DFT results

We ran PBEsol on Ca3SnPb2Hg3O6Cl6 [Cm] and found that its static dielectric constant κ is 15.4.

We ran PBEsol on Mg3Zn2CdSe3Te3 [No. 8] and found that its static dielectric constant κ is 9.3.

We ran r2SCAN+D4 on Si2S3Se [No. 8] and found that its static dielectric constant κ is 5.2.

We ran PBEsol on Sc4MgCdS8 [No. 216] (remark: doubtful) and found that its static dielectric constant κ is 16.0.